crystal, case, theory, remark, segregation energy from the ninth to the seventh atomic layer (negative if favorable) [eV]
H-passivated GaP(001) with a 2×2 reconstruction, "neutral S atom on P's site, one H on each dimer, 1.18 nm² cell", rev-vdW-DF2//r2SCAN+rVV10, r2SCAN+rVV10 missed its lab check, -0.05